Simulation summary

## monoclinic YV$_{3}$O$_{9}$ (P2$_{1}$/m)
r2SCAN meta-GGA results
lattice thermal conductivity along a at 300 K by the Boltzmann equation in r2SCAN: 1.75 W/(m K)
lattice thermal conductivity along b at 300 K by the Boltzmann equation in r2SCAN: 2.62 W/(m K)
lattice thermal conductivity along c at 300 K by the Boltzmann equation in r2SCAN: 2.44 W/(m K)
free path beyond which half of the heat is carried at 300 K by the Boltzmann equation in r2SCAN: 5.6 nm
mean lattice thermal conductivity with one isotope of each element at 300 K by the Boltzmann equation in r2SCAN: 2.20 W/(m K)
share of the heat-carrying phonons' scattering that is by four-phonon collisions at 300 K by the Boltzmann equation in r2SCAN: 11.9 %

## tetragonal Ag$_{2}$BeGeO$_{4}$ (I$\bar{4}$)
r2SCAN meta-GGA results
lattice thermal conductivity along a at 300 K by the Boltzmann equation in r2SCAN: 1.94 W/(m K)
lattice thermal conductivity along b at 300 K by the Boltzmann equation in r2SCAN: 1.94 W/(m K)
lattice thermal conductivity along c at 300 K by the Boltzmann equation in r2SCAN: 1.25 W/(m K)
free path beyond which half of the heat is carried at 300 K by the Boltzmann equation in r2SCAN: 3.8 nm
mean lattice thermal conductivity with one isotope of each element at 300 K by the Boltzmann equation in r2SCAN: 1.71 W/(m K)
share of the heat-carrying phonons' scattering that is by four-phonon collisions at 300 K by the Boltzmann equation in r2SCAN: 32.6 %

## Mg2HgCdSe4 (I-42m)
r²SCAN+rVV10 results
lattice thermal conductivity along a at 300 K by the Boltzmann equation in r2SCAN: 2.22 W/(m K)
lattice thermal conductivity along b at 300 K by the Boltzmann equation in r2SCAN: 2.22 W/(m K)
lattice thermal conductivity along c at 300 K by the Boltzmann equation in r2SCAN: 1.24 W/(m K)
free path beyond which half of the heat is carried at 300 K by the Boltzmann equation in r2SCAN: 15.3 nm
mean lattice thermal conductivity with one isotope of each element at 300 K by the Boltzmann equation in r2SCAN: 1.92 W/(m K)
share of the heat-carrying phonons' scattering that is by four-phonon collisions at 300 K by the Boltzmann equation in r2SCAN: 27.8 %

## CaBi2O6 (P-31m)
r2SCAN meta-GGA results
lattice thermal conductivity along a at 300 K by the Boltzmann equation in r2SCAN: 8.25 W/(m K)
lattice thermal conductivity along b at 300 K by the Boltzmann equation in r2SCAN: 8.25 W/(m K)
lattice thermal conductivity along c at 300 K by the Boltzmann equation in r2SCAN: 3.74 W/(m K)
free path beyond which half of the heat is carried at 300 K by the Boltzmann equation in r2SCAN: 35.4 nm
mean lattice thermal conductivity with one isotope of each element at 300 K by the Boltzmann equation in r2SCAN: 6.77 W/(m K)
share of the heat-carrying phonons' scattering that is by four-phonon collisions at 300 K by the Boltzmann equation in r2SCAN: 4.3 %

## monoclinic SbS$_{2}$ (P2$_{1}$)
r²SCAN+rVV10 results
lattice thermal conductivity along a at 300 K by the Boltzmann equation in r2SCAN: 1.18 W/(m K)
lattice thermal conductivity along b at 300 K by the Boltzmann equation in r2SCAN: 0.99 W/(m K)
lattice thermal conductivity along c at 300 K by the Boltzmann equation in r2SCAN: 1.86 W/(m K)
free path beyond which half of the heat is carried at 300 K by the Boltzmann equation in r2SCAN: 28.7 nm
mean lattice thermal conductivity with one isotope of each element at 300 K by the Boltzmann equation in r2SCAN: 1.34 W/(m K)
share of the heat-carrying phonons' scattering that is by four-phonon collisions at 300 K by the Boltzmann equation in r2SCAN: 8.0 %

## rhombohedral TbCuO$_{2}$ (R$\bar{3}$m)
r2SCAN meta-GGA results
lattice thermal conductivity along a at 300 K by the Boltzmann equation in r2SCAN: 15.71 W/(m K)
lattice thermal conductivity along b at 300 K by the Boltzmann equation in r2SCAN: 15.71 W/(m K)
lattice thermal conductivity along c at 300 K by the Boltzmann equation in r2SCAN: 16.33 W/(m K)
free path beyond which half of the heat is carried at 300 K by the Boltzmann equation in r2SCAN: 134.3 nm
mean lattice thermal conductivity with one isotope of each element at 300 K by the Boltzmann equation in r2SCAN: 16.01 W/(m K)
share of the heat-carrying phonons' scattering that is by four-phonon collisions at 300 K by the Boltzmann equation in r2SCAN: 17.6 %

## orthorhombic In$_{4}$S$_{3}$ (Pnnm)
r²SCAN+rVV10 results
lattice thermal conductivity along a at 300 K by the Boltzmann equation in r2SCAN: 0.66 W/(m K)
lattice thermal conductivity along b at 300 K by the Boltzmann equation in r2SCAN: 0.54 W/(m K)
lattice thermal conductivity along c at 300 K by the Boltzmann equation in r2SCAN: 1.23 W/(m K)
free path beyond which half of the heat is carried at 300 K by the Boltzmann equation in r2SCAN: 14.7 nm
mean lattice thermal conductivity with one isotope of each element at 300 K by the Boltzmann equation in r2SCAN: 0.81 W/(m K)
share of the heat-carrying phonons' scattering that is by four-phonon collisions at 300 K by the Boltzmann equation in r2SCAN: 18.0 %

## rhombohedral KPt$_{2}$Se$_{3}$ (R$\bar{3}$m)
r²SCAN+rVV10 results
lattice thermal conductivity along a at 300 K by the Boltzmann equation in r2SCAN: 4.97 W/(m K)
lattice thermal conductivity along b at 300 K by the Boltzmann equation in r2SCAN: 4.97 W/(m K)
lattice thermal conductivity along c at 300 K by the Boltzmann equation in r2SCAN: 1.00 W/(m K)
free path beyond which half of the heat is carried at 300 K by the Boltzmann equation in r2SCAN: 64.9 nm
mean lattice thermal conductivity with one isotope of each element at 300 K by the Boltzmann equation in r2SCAN: 3.71 W/(m K)
share of the heat-carrying phonons' scattering that is by four-phonon collisions at 300 K by the Boltzmann equation in r2SCAN: 9.1 %

## monoclinic Na$_{5}$BiO$_{5}$ (C2/m)
r2SCAN meta-GGA results
lattice thermal conductivity along a at 300 K by the Boltzmann equation in r2SCAN: 4.79 W/(m K)
lattice thermal conductivity along b at 300 K by the Boltzmann equation in r2SCAN: 6.86 W/(m K)
lattice thermal conductivity along c at 300 K by the Boltzmann equation in r2SCAN: 3.94 W/(m K)
free path beyond which half of the heat is carried at 300 K by the Boltzmann equation in r2SCAN: 30.2 nm
mean lattice thermal conductivity with one isotope of each element at 300 K by the Boltzmann equation in r2SCAN: 5.14 W/(m K)
share of the heat-carrying phonons' scattering that is by four-phonon collisions at 300 K by the Boltzmann equation in r2SCAN: 9.0 %

## monoclinic Cd$_{4}$GeSe$_{6}$ (Cc)
r²SCAN+rVV10 results
lattice thermal conductivity along a at 300 K by the Boltzmann equation in r2SCAN: 0.85 W/(m K)
lattice thermal conductivity along b at 300 K by the Boltzmann equation in r2SCAN: 0.73 W/(m K)
lattice thermal conductivity along c at 300 K by the Boltzmann equation in r2SCAN: 0.84 W/(m K)
free path beyond which half of the heat is carried at 300 K by the Boltzmann equation in r2SCAN: 60.3 nm
mean lattice thermal conductivity with one isotope of each element at 300 K by the Boltzmann equation in r2SCAN: 0.81 W/(m K)
share of the heat-carrying phonons' scattering that is by four-phonon collisions at 300 K by the Boltzmann equation in r2SCAN: 23.1 %

## trigonal HgCdS$_{2}$ (P3m1)
r2SCAN meta-GGA results
lattice thermal conductivity along a at 300 K by the Boltzmann equation in r2SCAN: 2.04 W/(m K)
lattice thermal conductivity along b at 300 K by the Boltzmann equation in r2SCAN: 2.04 W/(m K)
lattice thermal conductivity along c at 300 K by the Boltzmann equation in r2SCAN: 1.33 W/(m K)
free path beyond which half of the heat is carried at 300 K by the Boltzmann equation in r2SCAN: 11.6 nm
mean lattice thermal conductivity with one isotope of each element at 300 K by the Boltzmann equation in r2SCAN: 1.82 W/(m K)
share of the heat-carrying phonons' scattering that is by four-phonon collisions at 300 K by the Boltzmann equation in r2SCAN: 37.0 %

## triclinic Fe$_{3}$Al$_{2}$Si$_{3}$ (P$\bar{1}$)
r2SCAN meta-GGA results
lattice thermal conductivity along a at 300 K by the Boltzmann equation in r2SCAN: 10.77 W/(m K)
lattice thermal conductivity along b at 300 K by the Boltzmann equation in r2SCAN: 11.88 W/(m K)
lattice thermal conductivity along c at 300 K by the Boltzmann equation in r2SCAN: 11.01 W/(m K)
free path beyond which half of the heat is carried at 300 K by the Boltzmann equation in r2SCAN: 50.1 nm
mean lattice thermal conductivity with one isotope of each element at 300 K by the Boltzmann equation in r2SCAN: 11.45 W/(m K)
share of the heat-carrying phonons' scattering that is by four-phonon collisions at 300 K by the Boltzmann equation in r2SCAN: 3.4 %